DFT results

AlSiS3 [P-31m] / hybrid DFT (HSE06) / calculated layer band gap: 3.76 eV
triclinic AuSeO3 [P-1] / hybrid DFT (HSE06) / calculated layer band gap: 1.31 eV
orthorhombic TlOCl [Pmmn] / r2SCAN+rVV10 / calculated layer band gap: 1.44 eV / calculated layer least direct gap: 1.78 eV / calculated layer band gap with spin-orbit coupling: 1.44 eV
trigonal BiGaSe [P3m1] / r2SCAN+rVV10 / calculated layer band gap: 0.00 eV
trigonal CaPdCl6 [P-31c] / hybrid DFT (HSE06) / calculated layer band gap: 3.07 eV
rhombohedral BaSrIrCu [R3m] / r2SCAN+rVV10 / calculated layer band gap: 0.00 eV
rhombohedral RhS2Br12 [R-3m] / r2SCAN+rVV10 / calculated layer band gap: 0.00 eV / calculated layer gap of one spin: 2.28 eV
orthorhombic Sr2RhIrGe2 [Ibam] / r2SCAN+rVV10 / calculated layer band gap: 0.00 eV
Ni5GeS2 [I4/mmm] / r2SCAN+rVV10 / calculated layer band gap: 0.00 eV
monoclinic RbUOBr4 [C2/m] / hybrid DFT (HSE06) / calculated layer band gap: 3.30 eV
monoclinic C8H7KO2S [P21/c] / hybrid DFT (HSE06) / calculated layer band gap: 4.37 eV
monoclinic Pt2TeSe3 [C2/m] / hybrid DFT (HSE06) / calculated layer band gap: 1.39 eV
YAlTe3 [Ama2] / hybrid DFT (HSE06) / calculated layer band gap: 1.67 eV
monoclinic AgAlP2S6 [C2] / hybrid DFT (HSE06) / calculated layer band gap: 3.18 eV
trigonal TlSbO3 [P-31c] / hybrid DFT (HSE06) / calculated layer band gap: 4.09 eV
YbHAt [P4/nmm] / hybrid DFT (HSE06) / calculated layer band gap: 2.69 eV
BaPb2(BO3)2 [P-3] / hybrid DFT (HSE06) / calculated layer band gap: 4.91 eV
triclinic AgSnH2F8 [P-1] / hybrid DFT (HSE06) / calculated layer band gap: 3.26 eV
CdIn2F4 [I4/mmm] / hybrid DFT (HSE06) / calculated layer band gap: 2.59 eV
monoclinic MnPtSe4 [P2/m] / r2SCAN+rVV10 / calculated layer band gap: 0.73 eV / calculated layer least direct gap: 0.85 eV / calculated layer band gap with spin-orbit coupling: 0.57 eV
monoclinic TaTe2 [C2/m] / hybrid DFT (HSE06) / calculated layer band gap: 0.44 eV
monoclinic Ni2PtSe6 [C2/m] / hybrid DFT (HSE06) / calculated layer band gap: 0.81 eV
rhombohedral As2Te2S [R-3m] / r2SCAN+rVV10 / calculated layer band gap: 1.12 eV / calculated layer least direct gap: 1.18 eV / calculated layer band gap with spin-orbit coupling: 0.92 eV
monoclinic SrMg2I6 [C2/m] / hybrid DFT (HSE06) / calculated layer band gap: 4.62 eV